Compound; Space group; Case; Functional; Remark; Result
SnGeSeTe; -; 2D sheet, uniaxial ε = +1.6% along the shortest lattice translation; LDA; -; "energy relative to the unstrained cell 1.070 meV/atom; uniaxial stress, positive in tension 0.956 N/m"
SnSi2O6; C2, #5; (001) plane strained biaxially by +1.5%, remaining dimensions unchanged; PBEsol; -; "energy relative to the unstrained cell 0.872 meV/atom; mean in-plane stress, positive in tension 0.915 GPa"
GeSi5C6; P3m1; -1.5% biaxial strain in the (0001) plane; PBE; -; "energy relative to the unstrained cell 8.731 meV/atom; mean in-plane stress, positive in tension -8.902 GPa"
In3P2As; P3m1, #156; (0001) plane strained biaxially by -1.5%, remaining dimensions unchanged; PBEsol; -; "energy relative to the unstrained cell 5.917 meV/atom; mean in-plane stress, positive in tension -2.456 GPa"
SnSi2Ge3; Imm2; -3% uniaxial strain along [010], other dimensions held; GFN1-xTB (tight binding); -; "energy relative to the unstrained cell 9.224 meV/atom; uniaxial stress, positive in tension -4.133 GPa"
Cu2BiSbS4; P21/m, #11; -1.2% [010] uniaxial strain; PET-OMat-S+D3(BJ) (machine-learned potential); -; "energy relative to the unstrained cell 0.582 meV/atom; uniaxial stress, positive in tension -0.777 GPa"
3R-molybdenum disulphide; -; +1.5% (0001) biaxial strain; SevenNet-l3i5+D3(BJ) (machine-learned potential); -; "energy relative to the unstrained cell 6.326 meV/atom; mean in-plane stress, positive in tension 3.778 GPa"
Fe2Co2BC; Pm, #6; -1.5% [100] uniaxial strain; PET-OMat-S (machine-learned potential); -; "energy relative to the unstrained cell 0.991 meV/atom; uniaxial stress, positive in tension -2.226 GPa"
HfZrTi2Se8; Pmm2, #25; +1% (001) biaxial strain; GFN1-xTB (tight binding); -; "energy relative to the unstrained cell 2.241 meV/atom; mean in-plane stress, positive in tension 1.472 GPa"
Zr3Si3N8; R3; +2.4% biaxial strain in the (0001) plane, other dimensions held; PET-OMat-S (machine-learned potential); -; "energy relative to the unstrained cell 13.12 meV/atom; mean in-plane stress, positive in tension 7.309 GPa"
YGaAlN3; Cm; -1.5% uniaxial strain along [001]; PBE; -; "energy relative to the unstrained cell 1.746 meV/atom; uniaxial stress, positive in tension -2.699 GPa"
Au3Cu3Sn2; P-6m2, #187; +1% (0001) biaxial strain; r²SCAN; doubtful; energy relative to the unstrained cell 0.678 meV/atom
RbKS3; Cmc21, #36; -3% [001] uniaxial strain; PBEsol; -; "energy relative to the unstrained cell 1.615 meV/atom; uniaxial stress, positive in tension -0.609 GPa"
InGaPAs; P3m1, #156; +1% (0001) biaxial strain; PBE; -; "energy relative to the unstrained cell 1.890 meV/atom; mean in-plane stress, positive in tension 1.256 GPa"
SnSiGe2; P3m1, #156; -1.5% [11-20] uniaxial strain; PET-OMat-S (machine-learned potential); -; "energy relative to the unstrained cell 1.908 meV/atom; uniaxial stress, positive in tension -1.503 GPa"
MgCd2PAs; P3m1, #156; +2.4% [11-20] uniaxial strain; MACE-MPA-0 (machine-learned potential); -; "energy relative to the unstrained cell 0.981 meV/atom; uniaxial stress, positive in tension 0.630 GPa"
SnSi2; P3m1, #156; -3.6% (0001) biaxial strain; CHGNet 0.3.0 (machine-learned potential); doubtful: it relaxed to a cell whose proportions differ from the given one's by over 8%; "energy relative to the unstrained cell 13.91 meV/atom; mean in-plane stress, positive in tension -2.536 GPa"
ZrTiSn2; Pmn21, #31; (010) plane strained biaxially by -2.25%, remaining dimensions unchanged; PBEsol; -; "energy relative to the unstrained cell 16.63 meV/atom; mean in-plane stress, positive in tension -5.947 GPa"
ilmenite-type LiNbO3; R-3; +2.4% biaxial strain in the (10-10) plane, other dimensions held; PBEsol; -; "energy relative to the unstrained cell 6.194 meV/atom; mean in-plane stress, positive in tension 4.058 GPa"
Fe2CoNi; Pmmm, #47; -0.5% [010] uniaxial strain; LDA; doubtful; "energy relative to the unstrained cell 0.116 meV/atom; uniaxial stress, positive in tension -1.091 GPa"
Ga2AlP3; I-4m2, #119; +0.5% [100] uniaxial strain; MACE-MPA-0 (machine-learned potential); -; "energy relative to the unstrained cell 0.184 meV/atom; uniaxial stress, positive in tension 0.567 GPa"
Ga2Al2AsP3; Fmm2, #42; ε = +2% along [010], all other strain components zero; GFN1-xTB (tight binding); -; "energy relative to the unstrained cell 3.016 meV/atom; uniaxial stress, positive in tension 2.196 GPa"
CdSnSiGeO7; P1, #1; +2.4% [010] uniaxial strain; r²SCAN; -; "energy relative to the unstrained cell 2.937 meV/atom; uniaxial stress, positive in tension 3.336 GPa"
GaAl2N3; P3m1, #156; -1% (11-20) biaxial strain; PET-OMat-S (machine-learned potential); -; "energy relative to the unstrained cell 2.953 meV/atom; mean in-plane stress, positive in tension -4.301 GPa"
2H-cuprous aluminate; -; (0001) plane strained biaxially by +2.4%, remaining dimensions unchanged; PBEsol+D3(BJ); -; "energy relative to the unstrained cell 12.96 meV/atom; mean in-plane stress, positive in tension 8.459 GPa"
Ba2TiSnO6; P4/mmm; -2% biaxial strain in the (001) plane; PBE; -; "energy relative to the unstrained cell 11.20 meV/atom; mean in-plane stress, positive in tension -6.513 GPa"
ScInN2; C2/m, #12; (001) plane strained biaxially by +2%, remaining dimensions unchanged; PET-MAD-S 1.6 (machine-learned potential); -; "energy relative to the unstrained cell 13.49 meV/atom; mean in-plane stress, positive in tension 8.796 GPa"
tungsten(VI) oxide (WO3); P4/nmm, #129; +0.75% [001] uniaxial strain; PBEsol; -; "energy relative to the unstrained cell 0.345 meV/atom; uniaxial stress, positive in tension 1.372 GPa"
MoO3-II; P21/m; +1.6% uniaxial strain along [010]; LDA; -; "energy relative to the unstrained cell 2.471 meV/atom; uniaxial stress, positive in tension 4.228 GPa"
Sn2GeSiO8; Pmmm, #47; +3% [010]/[100] shear strain; MACE-MPA-0 (machine-learned potential); -; "energy relative to the unstrained cell 4.073 meV/atom; shear stress 4.025 GPa"
TaNb2AsO10; Pm, #6; ε = -3% along [010], all other strain components zero; PET-OMAD-S (machine-learned potential); -; "energy relative to the unstrained cell 10.93 meV/atom; uniaxial stress, positive in tension -8.956 GPa"
calcite-type scandium borate; -; +1% (11-20) biaxial strain; PBE; -; "energy relative to the unstrained cell 1.547 meV/atom; mean in-plane stress, positive in tension 2.719 GPa"